Calculated properties

amorphous In-Ga mixed oxide with a molar In-to-Ga ratio of 1:2, Ga atom (bonded to 5 O; 3.09 Å from the defect) at an O vacancy holding one H (charge -1; as H on metal; the missing O was bonded to 3 Ga; nearest metals Ga at 2.0 Å, Ga at 2.0 Å, Ga at 2.6 Å, In at 3.2 Å and Ga at 3.3 Å) by HSE06 on r2SCAN geometries (remark: such values missed their lab check; a learned potential made the glass; metals trap two of the electrons, and in HSE06 such forms are almost never as stable as charge +1) → ⁷¹Ga quadrupole coupling C_Q (eQV_zz/h) 16.0 MHz